Formula & Symmetry & Case & Method & Result \\
\hline
TiZr2HfN4 & R3m & neutral carbon interstitial, cell size N_atoms = 32 & PBE & density of states within about 0.4 eV of the Fermi level 0.328 states/eV per atom \\
SnCd4SiO8 & F-43m & indium at the cadmium position, with 12.5% indium & optB88-vdW & calculated widest gap near the Fermi level 0.258 eV; calculated gap between filled and empty levels 0.000 eV \\